Simulation summary

At the DFT (r2SCAN) level, YTiRuO6 (space group P1) shows a K0 of 138 GPa. At the hybrid DFT (HSE06) level, GeSbSe (space group C2/m) shows a calculated minimum direct band gap of 1.13 eV and a calculated energy gap including spin-orbit interaction of 0.53 eV. According to rev-vdW-DF2, Bi2(CO3)3 (space group Cm) has a net magnetic moment μ of 0.00 μB/atom. According to r2SCAN, harmonic, LiO2 (space group P4/mbm) has a lowest Γ-point optical phonon frequency (r2SCAN, negative if imaginary) of -30 cm⁻¹, a frequency of the top phonon branch at Γ at the r2SCAN level, ignoring LO-TO splitting of 1230 cm⁻¹, a lowest phonon frequency at cell-doubling wave vectors from r2SCAN (negative values denote imaginary modes) of 40 cm⁻¹, a r2SCAN most negative phonon frequency (0 if no imaginary modes) of -30 cm⁻¹ and a highest lattice vibrational frequency from the r2SCAN meta-GGA of 1230 cm⁻¹.